Computed values

Task: estimate the DFT (PBEsol) result for Al5Cu2Ni2Ir [P4mm].
Answer: theoretical band gap 0.00 eV

Q: What does SevenNet-l3i5 (machine-learned potential) give for TiMnSb [P4/nmm]?
A: The formation enthalpy is -0.36 eV per atom.

Task: estimate the MACE-MPA-0 (machine-learned potential) result for ZrGeSiN4 [Imma].
Answer: atomic volume 11.0 Å3/atom

Q: What does MACE-MPA-0 (machine-learned potential) give for CuCo2 [P-3m1] (remark: without LO-TO splitting)?
A: The highest optical phonon frequency at Γ is 246 cm-1.